Simulation summary

We ran DFT (r2SCAN) on Tl2CuAuI6 [I4/mmm] and found that its conduction-band effective mass is 0.22 mₑ.

When Zr6FeSb2 [P-62m] is calculated with MACE-MPA-0 (machine-learned potential), the formation energy from the elements is -0.54 eV atom⁻¹.

When Pb2ScBiO6 [R-3] (+0.75% strain applied along the [0001] axis) is calculated with hybrid DFT (HSE06), the computed bandgap energy is 2.81 eV.

When NaHSe [P4/nmm] is calculated with HSE06+D3, the median photon energy hν for optical transitions is 7.834 eV.

We ran DFT (PBEsol) on V4ZrC4 [I4/m] and found that its density of states within about 0.2 eV of the Fermi energy is 0.562 states/eV per atom.

We ran HSE12s on Cd8SeS3Te4 [Pm] and found that its computed smallest valence-to-conduction band gap at the same k-point is 0.911 eV.

We ran DFT (r2SCAN) on Mn2HfWO8 [Cmmm] and found that its formation energy from the elements is -2.59 eV atom⁻¹.

When Mg2NiLi [Fm-3m] is calculated with HSE12s, the computed bandgap energy is 0.00 eV.